With r²SCAN+rVV10, we obtain for tetragonal Bi5PtSr8 [No. 82] an average volume of strontium atoms by Bader partitioning of 21.7 Å3, an average volume of platinum atoms by Bader partitioning of 45.5 Å3 and an average volume of bismuth atoms by Bader partitioning of 55.4 Å3.

Calculations on hexagonal Cu6Si4Sr [No. 187] with r2SCAN yield an ε2 at 3 eV excluding the intraband (Drude) term of 11 and an ε2 at 5 eV excluding the intraband (Drude) term of 6.9.